Calculated properties

Task: estimate the B2GP-PLYP-D3(BJ)//ωB97X-D3(BJ) result for the gas-phase dissociation C2H5I → CH2ICH2 + H (parent molecule: iodoethane) (remark: not checked against measurements).
Answer: D_0 3.99 eV

Q: What does DD-r²SCAN give for the Hf_Al-V_Al complex in wurtzite aluminum nitride [P6_3mc] (energetically preferred configuration in each charge state) (remark: not checked against measurements)?
A: The lowest eigenvalue of the elastic dipole tensor in charge state -2, with the Fermi level at the VBM (positive for lattice expansion) is -12.4 eV, the middle principal elastic dipole moment at charge -2, Fermi level at VBM (sign convention: positive expands the crystal) is 28.5 eV and the largest elastic dipole eigenvalue at charge -2, Fermi energy at the valence-band maximum (positive if the lattice expands) is 31.6 eV.

Q: What does r²SCAN-D4//ωB97X-D3(BJ) give for gaseous GeCl2(SMe2) (name: dichloro(dimethyl sulfide)germanium) (remark: not checked against measurements)?
A: The vertical ionization energy is 8.67 eV, the ionization energy (adiabatic) is 8.21 eV, the adiabatic EA with the anion optimized to a complex of weakly interacting fragments is 0.98 eV and the vertical detachment energy of the anion (weakly bound fragments) is 2.02 eV.

Task: estimate the ωB97M-V//ωB97X-D3(BJ) result for the gas-phase dissociation RuMeCl3⁻ → RuMeCl2 + Cl⁻ (remark: not checked against measurements; a ground state's spin is unsure).
Answer: ΔE of dissociation at 0 K 2.29 eV

Q: What does r2SCAN give for an O atom (bonded to 1 Ga and 3 Zn at 1.89 to 2.04 Å) in amorphous oxide with a metal composition of In:Ga:Zn = 2:1:1 (no defects, quench #4) (remark: such values missed their lab check; a learned potential made the glass)?
A: The C_Q (e²qQ/h) of ¹⁷O is -2.99 MHz and the electric-field-gradient (EFG) asymmetry η is 0.30.

Task: estimate the PBEsol ΔSCF on r²SCAN+rVV10 geometries result for an Al atom (bonded to 2 C and Cl, and to 3 O of the surface) of intact adsorbed AlMe2Cl on bare α-Al2O3(0001) (coverage 0.73 per nm²) (remark: its lab check passed, but had no case like this; its calibration, in a metal, may not carry over).
Answer: Al 2p3/2 core-level binding energy (CLBE, from the surface's pre-adsorption vacuum level, aligned to one measured peak) 79.81 eV

Task: estimate the PBE0-D3(BJ)/SMD//B3LYP-D4 with no outer waters and a literature proton hydration energy result for the reaction [CeF4(H2O)2]⁻(aq) ⇌ [CeF4(OH)(H2O)]²⁻(aq) + H⁺(aq) (remark: the same calculation in ωB97M-V/SMD missed its lab check; the method's mean absolute error on like measurements is 4.1 log units).
Answer: pKa (25 °C) 18.5

Q: What does BEEF-vdW on rescaled rev-vdW-DF2 geometries give for N substituting for one Zr atom at a depth of 1.1 Å in Si-terminated ZrSi2(021) (axes c < a < b, N relaxes off the site) (remark: the same calculation in rev-vdW-DF2 missed its lab check on pure metals; metastable, as a structure with a displaced host atom lies lower)?
A: The substitution energy of N for Zr (N referenced to gas-phase NH3 minus 3/2 H2, Zr to solid Zr) is 3.36 eV and the impurity segregation energy, E(this site) − E(same site type 4.6 Å deep) is -1.26 eV.